First-principles data

r²SCAN gives Rh4AgZnGa2 (P4/mmm, no. 123) an energy of formation of -0.43 eV per atom.
r²SCAN+rVV10 gives TlC6OF5 (P-1, no. 2) an energy of formation of -0.88 eV per atom.
r²SCAN predicts that MgPd8As2 (Cm, no. 8) has an energy of formation of -0.41 eV per atom.
r²SCAN+rVV10 predicts that KInCl4 (Pnna, no. 52) has an energy of formation of -1.74 eV per atom.